{"compound": "HfC", "space_group": "Fm-3m", "system": "dissolved Sn, rich limits set by the pure elements or spontaneous vacancies, ignoring other compounds", "method": "RPBE on r2SCAN geometries", "remark": "the same calculation in r2SCAN missed its lab check", "Q (V_C mechanism, equilibrium, Hf-rich, from the most stable site) [eV]": 3.61, "activation energy for C-vacancy-mediated diffusion at equilibrium under C-rich conditions, referenced to the most stable site [eV]": 6.97}
{"compound": "cluster of 5 Ta atoms on a MoTe2 monolayer", "system": "lowest form found, unreacted with the surface", "method": "rev-vdW-DF2", "remark": "the same calculation in r2SCAN+rVV10 missed its lab check", "excess energy per atom relative to the bulk metal [eV]": 2.91, "cluster binding energy per atom with respect to atoms in vacuum (> 0 if bound) [eV]": 5.35}
{"compound": "rhodium aluminide (RhAl)", "space_group": "Pm-3m", "system": "tantalum diffusion via vacancies, on Al's site, paired with a vacancy of Al", "method": "optB86b-vdW on r2SCAN geometries", "remark": "not checked against measurements; activation energies built on it missed their lab check", "migration barrier in all three dimensions [eV]": 3.24, "highest saddle-point energy for solute jumps, relative to the most stable solute–vacancy pair [eV]": 3.24}
{"compound": "wurtzite gallium(III) nitride", "space_group": "P6_3mc", "system": "Be_Ga–v_N, charge +2", "method": "DFT-r2SCAN", "remark": "such values missed their lab check, which had only other elements", "initial-state ΔBE(Ga 2p) w.r.t. perfect crystal (one atom at r = 3.0 Å from defect center, 3rd highest value of 3 site types at this r) [eV]": 0.79, "gallium 2p initial-state chemical shift in binding energy, referenced to the perfect lattice, for the atom with the 2nd highest value among 3 distinct kinds lying 3.0 Å from the centre of the defect [eV]": 1.62, "initial-state ΔEB(Ga 2p) w.r.t. perfect crystal (mean of 2 atoms at r = 3.0 Å from defect center, highest-valued of 3 site types at this r) [eV]": 1.73, "initial-state Ga 2p core-level binding-energy shift relative to the perfect crystal, averaged over 4 atoms 3.2 Å from the defect center [eV]": 0.55, "initial-state Ga 2p core-level binding-energy shift relative to the perfect crystal, averaged over 2 atoms 3.6 Å from the defect center [eV]": 0.46, "initial-state Ga 2p core-level binding-energy shift relative to the perfect crystal, averaged over 2 atoms 3.8 Å from the defect center [eV]": 0.49}